Calculated properties

We ran r²SCAN+rVV10 on the (10-17) surface of MgCdS2 (R-3m) and found that its surface energy is 0.76 J/m².
When Ca8Zn2Zr3O16 (C2/m) is calculated with DFT (r2SCAN), the calculated band gap is 2.93 eV.
We ran DFT (r2SCAN) on the (211) surface of W2Si (I4/mcm) and found that its adsorption energy of whole H2O in r2SCAN is -1.05 eV.
When CaZn2WN4 (Pbca) is calculated with DFT (r2SCAN), the volume is 13.6 Å³ per atom.
We ran DFT (r2SCAN) on SrRu4O12 (P2/m) and found that its largest atomic moment is 1.21 μB and its magnetisation is 0.00 T.
When CuAlSi2N4 (Pc) is calculated with DFT (r2SCAN), the net magnetic moment is 0.00 μB per atom.
We ran r²SCAN+rVV10 on GdAg8Hg15BeB7Se32 (P-4) and found that its density is 7.22 g/cm³, its energy above competing phases is 69 meV/atom and its cohesive energy is 2.98 eV/atom.
When the (210) surface of Sr4NiFeGe2O12 (P4/mmm) is calculated with DFT (r2SCAN), the surface energy is 1.17 J/m².
We ran r²SCAN+rVV10 on TlTaF8 (P-1) and found that its calculated band gap is 3.93 eV.
When V7S12 (C2/m) is calculated with DFT (r2SCAN), the formation energy is -1.11 eV per atom.
When Hf2Co2SbAs (I-42d) is calculated with DFT (r2SCAN), the density is 10.83 g/cm³, the energy above competing phases is 28 meV/atom and the cohesive energy is 5.33 eV/atom.
We ran DFT (r2SCAN) on Hf2Re3Al (P6_3/mmc) and found that its density is 15.44 g/cm³, its cohesive energy is 7.03 eV/atom and its states at Fermi level is 0.365 per eV per atom.